Simulation summary

At the DD-RSH-CAM level, a strontium substitutional on cadmium in hexagonal CdSe (remark: this charge state isn't settled) shows a distance from the Sr atom to its nearest neighbour, Se (charge 0) of 2.88 Å and a displacement of the Sr atom from the lattice site (charge 0) of 0.11 Å.